Q: What does r²SCAN give for PbTi2O5 [C2, monoclinic]?
A: The density is 6.43 g/cm³, the energy above competing phases is 14 meV/atom and the cohesive energy is 6.13 eV/atom.

Task: estimate the r²SCAN result for EuRu2CP [Cmcm].
Answer: density 8.78 g/cm³, energy above competing phases -3 meV/atom, cohesive energy 5.78 eV/atom and states at Fermi level 0.72 per eV per atom

Task: estimate the r²SCAN result for natroxalate (disodium oxalate).
Answer: density 2.39 g/cm³, energy above competing phases 22 meV/atom and cohesive energy 5.24 eV/atom

Q: What does r²SCAN give for HgCd4Te5 [R3m, rhombohedral]?
A: The density is 6.07 g/cm³, the energy above competing phases is 1 meV/atom and the cohesive energy is 2.10 eV/atom.